First-principles data

1. hexagonal LaNi3Pd2 (P6/mmm): r²SCAN magnitude of e²qQ/h at the Ni site 3.58 MHz, highest zero-field quadrupole resonance frequency of the Ni nuclei 1.79 MHz, principal EFG component Vzz at the Pd site -9.10 ×10²¹ V/m², EFG asymmetry parameter η at the Pd site 0.00, magnitude of e²qQ/h at the Pd site 145 MHz, highest zero-field quadrupole resonance frequency of the Pd nuclei 43.6 MHz
2. orthorhombic CaLa3S4 (Cmmm): r²SCAN position of the reflectivity dip 390 nm, R_min at the reflectivity dip 6 %
3. Rb2LiCeI6 (Fm-3m): r²SCAN+U per-atom electron population of the occupied Rb(4p) states 6.0, VBM-referenced center of mass of the occupied Rb 4p partial DOS -10.96 eV, per-atom electron population of the occupied Ce(5d) states 1.8, per-atom electron population of the occupied Ce(4f) states 1.2, VBM-referenced center of mass of the occupied Ce 4f partial DOS -0.11 eV, per-atom electron population of the occupied I(5p) states 5.5
4. Ag5Au4Sb (P-1): r²SCAN intraband plasma frequency 5.48 eV, Fermi-surface rms average of vF 9.15 ×10⁵ m/s, ρ0λ product 15.7 ×10⁻¹⁶ Ω m², smallest intraband plasma frequency 5.02 eV, largest principal plasma frequency 5.84 eV, ρλ product along the best axis 14.1 ×10⁻¹⁶ Ω m²
5. MgAg2 (Cmcm): r²SCAN spectral width of the indefinite-permittivity range 0.00 eV, mean interband ε″ (800–2500 nm) 24
6. monoclinic Na4PbGe2Te6 (C2): r²SCAN+rVV10 hole eff. mass (15° from [101]) 0.65 mₑ, hole mass along the b-axis 1.2 mₑ, hole eff. mass (9° from [10−1]) 2.5 mₑ
7. tetragonal GeBSe4 (I4_1/a): r²SCAN+rVV10 R(450 nm) 22 %, R(550 nm) 18 %, R(633 nm) 16 %, R(650 nm) 16 %
8. orthorhombic PuZn3P3 (Cmcm): r²SCAN Bader partial charge averaged over Pu sites 1.55 e, Bader partial charge averaged over Zn sites 0.65 e, Bader partial charge averaged over P sites -1.17 e
9. triclinic C12H12N2O8S (P-1): r²SCAN+rVV10 per-atom electron population of the occupied C(2p) states 2.6, VBM-referenced center of mass of the occupied C 2p partial DOS -5.21 eV, per-atom electron population of the occupied H(1s) states 0.6, VBM-referenced center of mass of the occupied H 1s partial DOS -6.50 eV, per-atom electron population of the occupied O(2p) states 4.8, VBM-referenced center of mass of the occupied O 2p partial DOS -3.01 eV
10. MgV2O5 (Cmcm): r²SCAN+U C44 38.4 GPa, C55 89.9 GPa, C66 16.1 GPa
11. tetragonal Ba2Ir3PdSn4 (P-4m2): r²SCAN per-atom electron population of the occupied Ba(5p) states 6.0, barium 5p band centre (filled states only, Fermi level at zero) -13.28 eV, per-atom electron population of the occupied Ir(5d) states 8.3, iridium 5d band centre (filled states only, Fermi level at zero) -2.28 eV, per-atom electron population of the occupied Pd(4d) states 9.4, palladium 4d band centre (filled states only, Fermi level at zero) -3.24 eV
12. monoclinic Rb3Bi2As (C2/c): r²SCAN+rVV10 Bader partial charge averaged over Rb sites 0.72 e, Bader partial charge averaged over Bi sites -0.61 e, Bader partial charge averaged over As sites -0.93 e
13. Ca4YIn5 (P4/mmm): r²SCAN ΔEf -0.59 eV per atom
14. monoclinic In4IBrCl2 (P2/m): r²SCAN+rVV10 electron effective mass me* along the b direction 0.20 mₑ, electron effective mass along the a axis 0.22 mₑ, electron effective mass perpendicular to the ab plane 0.33 mₑ
15. Zr4AsP2 (Cmcm): r²SCAN DOS(EF) 0.58 per eV per atom
16. orthorhombic Nb5Rh (Cmmm): r²SCAN shortest Nb–Nb bond length 2.77 Å, distance between the nearest niobium and rhodium atoms 2.78 Å
17. rhombohedral TlNiAsO4 (R-3): r²SCAN+U total magnetic moment per atom 0.00 μ_B/atom
18. hexagonal HfRhSn (P-62m): r²SCAN C11 251 GPa, C12 129 GPa, C13 138 GPa, C33 176 GPa, C44 85.6 GPa
19. rhombohedral Mg3Rh3In (R-3m): r²SCAN per-atom electron population of the occupied Rh(4d) states 8.8, rhodium 4d band centre (filled states only, Fermi level at zero) -1.94 eV, per-atom electron population of the occupied In(5s) states 1.3, indium 5s band centre (filled states only, Fermi level at zero) -6.18 eV, per-atom electron population of the occupied In(5p) states 2.4, indium 5p band centre (filled states only, Fermi level at zero) -3.08 eV
20. Ir2Zn11 (I-43m): r²SCAN bulk modulus K 123 GPa
21. hexagonal SrFe2Rh3 (P6/mmm): r²SCAN spectral width of the indefinite-permittivity range 0.00 eV, mean interband ε″ (800–2500 nm) 43
22. monoclinic KBBr3 (P2_1/c): r²SCAN+SOC energy separation of the spin-split valence bands 0.00 meV, spin-splitting parameter α of the valence band 0.00 eV Å, conduction band spin-splitting energy 0.00 meV, k-linear conduction-band spin-splitting coefficient 0.00 eV Å
23. orthorhombic LaRhZn2 (Cmcm): r²SCAN mean interband ε″ (800–2500 nm) 30
24. rhombohedral PbCdIn2I6 (R3): r²SCAN+rVV10 average atomic basin volume of lead from Bader analysis 26.5 Å³, average atomic basin volume of cadmium from Bader analysis 18.8 Å³, average atomic basin volume of indium from Bader analysis 34.7 Å³, average atomic basin volume of iodine from Bader analysis 49.8 Å³
25. Sr2Ru2BP2 (C2/m): r²SCAN R(450 nm) 39 %, R(550 nm) 35 %, R(633 nm) 36 %, R(650 nm) 35 %
26. orthorhombic Y5IrPd2 (Pbam): r²SCAN distance between the nearest yttrium and iridium atoms 2.72 Å, distance between the nearest yttrium and palladium atoms 2.98 Å
27. triclinic Tl2Pb2IrO6 (P-1): HSE06 calculated band gap Eg 0.67 eV
28. monoclinic LiTlBaBr4 (P2_1/m): r²SCAN+rVV10 mean atomic volume 31.9 Å³ per atom
29. orthorhombic La3Au4In4 (Immm): r²SCAN principal EFG component Vzz at the In site 6.60 ×10²¹ V/m², EFG asymmetry parameter η at the In site 0.57, magnitude of e²qQ/h at the In site 123 MHz, highest zero-field quadrupole resonance frequency of the In nuclei 20.0 MHz
30. rhombohedral Y2PtTe (R-3m): r²SCAN+rVV10 real permittivity ε′ at 633 nm -0.08, ε″(633 nm) 4.6
31. Li4PaO5 (I4/m): r²SCAN Js 0.11 T, P(EF) -97 %
32. trigonal Rb3KMn2Cl8 (P-3m1): r²SCAN+U+rVV10 shifted to the HSE06 gap energy at which direct absorption first reaches 1 per micrometre 5.39 eV, calculated E_onset − Eg 0.16 eV, energy at which direct absorption first reaches 10 per micrometre 6.78 eV, α at 589 nm (direct transitions only) 0.00 per μm, ideal solar cell efficiency for a 0.5 μm thick absorber with direct absorption only 0.0 %